Computed values

nitrogen dangling bond with two Si neighbours and one Ga neighbour plus an added H atom, near the interface of Si3N4 grown on the polar faces of Al0.25Ga0.75N, d = 1.3 Å into a-Si3N4 from the metal-polar (0001) Al0.25Ga0.75N interface (#1) by HSE06 hybrid DFT (remark: one site in one model; a lower structure may be missing; a form with H as a separate proton is probably lower; not checked against measurements) => H binding energy (positive if bound) relative to interstitial H 5.7 Å into amorphous Si3N4, Fermi level at the VBM of Al0.25Ga0.75N -1.11 eV